First-principles data

Within DFT (r2SCAN), Mo at the Σ5 (310)[001] symmetric tilt grain boundary in bcc W (substituting for W, 6.3 solute atoms per nm²) is found to have a shortest Mo-W distance of 2.55 Å, a shortest Mo-Mo distance of 3.17 Å, a Bader charge of the Mo solute of 0.12 e and an expansion normal to the boundary, relative to the clean one of -0.03 Å.